Within r2SCAN+rVV10, MgAu6Sb (space group P4/mmm, no. 123) is found to have a mass density of 15.29 g cm⁻³, a cohesive energy (E_coh) of 3.59 eV per atom and a D(E_F) of 0.257 per eV per atom.
Bi2VO5 (space group I4mm, no. 107) was studied in r2SCAN+rVV10, where its mass density equals 8.26 g cm⁻³ and its cohesive energy (E_coh) equals 4.87 eV per atom.
LaCoOs3B4 (space group P2) was studied in r2SCAN meta-GGA, where its mass density equals 12.10 g cm⁻³, its decomposition energy (negative if stable) equals -10 meV per atom, its cohesive energy (E_coh) equals 6.86 eV per atom and its D(E_F) equals 0.12 per eV per atom.
Within r2SCAN meta-GGA, KLiNiO2 (space group P4/nmm, no. 129) is found to have a mass density of 2.80 g cm⁻³, a decomposition energy (negative if stable) of 96 meV per atom and a cohesive energy (E_coh) of 3.97 eV per atom.
SrSiO3 (space group P21, no. 4) was studied in DFT (PBE), where its mass density equals 3.60 g cm⁻³, its decomposition energy (negative if stable) equals 49 meV per atom and its cohesive energy (E_coh) equals 6.07 eV per atom. Measurements on SrSiO3 (hexagonal SrSiO3) find a density of 3.65 g/cm³ (single crystal).
Within r2SCAN+U, FeAsO4 (space group Imma, no. 74) is found to have a mass density of 4.95 g cm⁻³ and a decomposition energy (negative if stable) of 69 meV per atom. As measured, FeAsO4 (monoclinic, P21/c) has a density of 4.32 g/cm³ (single crystal, specific gravity).
Within r2SCAN+U, MnV4O5 (space group R-3m, no. 166) is found to have a mass density of 5.48 g cm⁻³ and a decomposition energy (negative if stable) of 50 meV per atom.
Within r2SCAN+rVV10, GdWO4Br (space group P-1, no. 2) is found to have a mass density of 6.44 g cm⁻³, a decomposition energy (negative if stable) of -4 meV per atom and a cohesive energy (E_coh) of 6.38 eV per atom.
Within r2SCAN+rVV10, Rb2LiDyBr6 (space group Fm-3m, no. 225) is found to have a mass density of 4.25 g cm⁻³ and a decomposition energy (negative if stable) of 9 meV per atom.
Within DFT (PBE), Ti2MnCo5B2 (space group P4/mbm, no. 127) is found to have a mass density of 7.30 g cm⁻³, a decomposition energy (negative if stable) of -17 meV per atom, a cohesive energy (E_coh) of 5.69 eV per atom and a D(E_F) of 0.44 per eV per atom.
Within r2SCAN meta-GGA, BaBe2As2 (space group I4/mmm, no. 139) is found to have a mass density of 5.12 g cm⁻³ and a cohesive energy (E_coh) of 3.85 eV per atom.
Within r2SCAN meta-GGA, ZnBe2WN4 (space group P-42m) is found to have a mass density of 6.76 g cm⁻³, a decomposition energy (negative if stable) of 67 meV per atom and a cohesive energy (E_coh) of 5.25 eV per atom.
DyIr2AlSi (space group P4/nmm, no. 129) was studied in DFT (PBE), where its mass density equals 11.54 g cm⁻³, its decomposition energy (negative if stable) equals -26 meV per atom and its D(E_F) equals 0.48 per eV per atom.
Within DFT (PBE), FeV2O4 (space group Fd-3m, no. 227) is found to have a mass density of 4.95 g cm⁻³, a decomposition energy (negative if stable) of 103 meV per atom, a cohesive energy (E_coh) of 5.93 eV per atom and a D(E_F) of 1.00 per eV per atom. When it is measured, the density is 4.89 g/cm³ (spinel, X-ray density).
BaTi(BO3)2 (space group R-3c, no. 167) was studied in r2SCAN+rVV10, where its mass density equals 4.24 g cm⁻³, its decomposition energy (negative if stable) equals 7 meV per atom and its cohesive energy (E_coh) equals 6.78 eV per atom.
Within r2SCAN+rVV10, Cs4Sn3Br12 (space group R-3m, no. 166) is found to have a mass density of 4.40 g cm⁻³, a decomposition energy (negative if stable) of 15 meV per atom and a cohesive energy (E_coh) of 3.04 eV per atom.
Within r2SCAN+D3, RbSbAsF7 (space group P1, no. 1) is found to have a mass density of 3.96 g cm⁻³.
Within r2SCAN meta-GGA, Ti3Ta6C7Br2 (space group P3m1, no. 156) is found to have a mass density of 10.35 g cm⁻³, a decomposition energy (negative if stable) of 37 meV per atom, a cohesive energy (E_coh) of 7.43 eV per atom and a D(E_F) of 0.27 per eV per atom.
MnRuF7 (space group P3m1, no. 156) was studied in r2SCAN+U, where its mass density equals 3.39 g cm⁻³ and its decomposition energy (negative if stable) equals 57 meV per atom.
Hf3AuO (space group Pm-3m, no. 221) was studied in DFT (PBE), where its mass density equals 14.54 g cm⁻³, its decomposition energy (negative if stable) equals 218 meV per atom, its cohesive energy (E_coh) equals 6.16 eV per atom and its D(E_F) equals 0.91 per eV per atom.
EuBr2 (space group Fm-3m, no. 225) was studied in r2SCAN+rVV10, where its mass density equals 5.35 g cm⁻³. In the lab, EuBr2 (P4/n) shows a density of 5.44 g/cm³.
Within r2SCAN+U, NiCoAlO4 (space group P4122, no. 91) is found to have a mass density of 5.33 g cm⁻³ and a decomposition energy (negative if stable) of 25 meV per atom.
Within r2SCAN meta-GGA, Th7Rh3 (space group P63mc, no. 186) is found to have a mass density of 11.76 g cm⁻³, a decomposition energy (negative if stable) of -9 meV per atom, a cohesive energy (E_coh) of 6.40 eV per atom and a D(E_F) of 1.04 per eV per atom. Experimentally, it has a density of 11.71 g/cm³ (D10_2, X-ray diffraction).
Within r2SCAN meta-GGA, KGaO2 (space group I-42d, no. 122) is found to have a mass density of 3.88 g cm⁻³, a decomposition energy (negative if stable) of -127 meV per atom and a cohesive energy (E_coh) of 4.39 eV per atom. When KGaO2 (Pbca) is measured, the density is 3.78 g/cm³.